First-principles data

cubic ScFe2 in Fd-3m / GGA-PBEsol / density of states N(E) averaged over approximately E_F ± 0.2 eV: 0.716 states/eV per atom / spin polarization near the Fermi level: 16.92 % / highest spin moment of any atom: 1.560 Bohr magnetons
rhombohedral thallium antimony telluride in R-3m / TPSS (remark: doubtful: it includes the strain energy of another functional's geometry) / formation energy per atom: -0.22 eV per atom
trigonal B2AsSb in P3m1 / GGA-PBEsol / G_Hill: 102.4 GPa / E_Hill: 239.0 GPa / C11: 267.6 GPa / C12: 52.54 GPa / C13: 29.72 GPa
rhombohedral Ga3Al2As3Sb2 in R3m / GGA-PBEsol / formation energy per atom: -0.22 eV per atom
orthorhombic SrMn2P4 in Fddd / GGA-PBE / net magnetic moment μ: 0.05 μ_B/atom
orthorhombic TaNbO5 in Cmcm, pressure: 8 GPa / GGA-PBE / atomic volume: 16.3 Å³/atom
orthorhombic SnGeSSe in Pmc21 / optB88-vdW / electron effective mass: 0.29 mₑ
cubic SnZrO3 in Pm-3m, starting symmetry: Pmmm / GGA-PBEsol / formation energy per atom: -2.39 eV per atom
SrFeCO2 in P4/mmm, +1.5% uniaxial strain along [001], other dimensions held / GGA-PBE / net magnetic moment μ: 0.34 μ_B/atom
cubic gold in Fm-3m / LDA / C44: 39.35 GPa / Poisson's ratio ν_H in the Hill approximation: 0.435 / v_L (polycrystal): 3.430 km s⁻¹ / polycrystalline transverse sound velocity: 1.165 km s⁻¹ / Debye temperature from elastic wave velocities: 153.8 K; vs experiment: C44 = 42 GPa (cubic, single crystal, 296.5 K), Poisson's ratio = 0.425 (fcc, 293 K), longitudinal speed of sound = 3.37 km/s, transverse speed of sound = 1200 m/s (293 K, hard-drawn), Debye temperature = 170 K (3-layer polytype, calorimetric, Debye curve fitted where Cm = half of 3R)
HfO2 in I41/amd / SCAN (remark: doubtful: it includes the strain energy of another functional's geometry) / ΔE relative to the rutile structure: 347.4 meV atom⁻¹
InAlPAs in P3m1, +1.5% uniaxial strain along [11-20] / HSE06@PBE / calculated band gap: 1.23 eV